| Crystal | Space group | System | Method | Remark | Result | observed |
|---|---|---|---|---|---|---|
| CsHg2F6 | Fm-3m | - | DFT-r2SCAN | - | shear modulus 21 GPa; Young's modulus 57 GPa | - |
| In3GaSb4 | P-43m, cubic | - | r2SCAN+rVV10 | - | bulk elastic modulus 48 GPa | - |
| ZnGa2SiN4 | I-4, tetragonal | - | DFT-HSE06 | - | calculated bandgap energy 3.73 eV | - |
| Mg2HgCdSe4 | I-42m, tetragonal | - | r2SCAN's bands fitted to HSE06's (with spin-orbit coupling) | - | band gap used in the calculation (HSE06 with spin-orbit coupling) 1.88 eV | - |
| Sc4Tc3In | Pmma, orthorhombic | - | DFT-r2SCAN | - | magnetic moment per atom 0.00 μB per atom | - |
| Ba6Sn2NBr | P21/c | - | DFT-HSE06 | - | calculated bandgap energy 0.97 eV | - |
| Mg5Ga6O14 | Pmma, orthorhombic | - | DFT-r2SCAN | - | bulk elastic modulus 175 GPa | - |
| K2Sr6Cd7Ge39 | R3, rhombohedral | - | r2SCAN+rVV10 | - | density 5.42 g/cm3; E_compound − E_competing phases 69 meV/atom; cohesive energy (E_coh) 3.52 eV per atom | - |
| Zn2InAsSe2 | Imm2, orthorhombic | temperature: 300 | r2SCAN+rVV10 | - | maximum directional lattice thermal conductivity at 300 K from the Boltzmann transport equation with r2SCAN 10.94 W/mK; isotope-pure κph at T = 300 K, averaged over directions (BTE, r2SCAN) 10.73 W/mK; four-phonon (4ph) share of scattering among the phonons responsible for heat transport at 300 K from the Peierls–Boltzmann equation in r2SCAN 13.1 %; mean free path above which phonons carry half of the heat at 300 K (Boltzmann transport, r²SCAN) 159.8 nm; lattice thermal conductivity along the a axis at 300 K from the Boltzmann transport equation with r2SCAN 10.94 W/mK; component of the lattice thermal conductivity tensor along b at 300 K (DFT-r2SCAN, BTE) 10.84 W/mK | - |
| Sc2SiBSe | P-6m2, hexagonal | spin-orbit: if heavy | DFT-r2SCAN | - | r2SCAN resistivity of a square wire of width 8 nm at 300 K, including any spin-orbit correction 21.8 μΩ·cm | - |
| HgZnGeS4 | I-4, tetragonal | - | r2SCAN+rVV10 | - | calculated bandgap energy 1.77 eV | - |
| β-selenium dioxide | - | - | r2SCAN+rVV10 | - | density 4.41 g/cm3; E_compound − E_competing phases -194 meV/atom; cohesive energy (E_coh) 3.55 eV per atom | SeO2 (downeyite, P42/mbc): density 4.15 g/cm³ |
| AcThZn2SiAsO2 | P4mm, tetragonal | - | DFT-HSE06 | without spin-orbit coupling | calculated bandgap energy 0.10 eV | - |
| La2B5 | P21/c, monoclinic | - | DFT-r2SCAN | - | atomic volume 14.3 Å³ per atom | - |
| La4O(221) | Pm-3m, cubic | - | r2SCAN+rVV10 | - | specific surface energy 0.98 J m-2 | - |
| cubic scandium oxide | - | - | Boltzmann equation in the hybrid HSE06 | - | κC/(κP + κC) at 300 K (phonon BTE, HSE06) 9.00 %; highest-to-lowest directional ratio of lattice thermal conductivity κl at 300 K obtained by solving the BTE with HSE06 1.00; lowest directional lattice thermal conductivity at 300 K from the Boltzmann transport equation with HSE06 14.25 W/mK; average phonon broadening relative to mode frequency at 300 K from the BTE with the HSE06 hybrid functional 1.20 %; orientation-averaged phonon thermal conductivity at 300 K calculated with the HSE06 hybrid functional 14.25 W/mK | thermal conductivity 16.5 W/(m K) (single crystal) |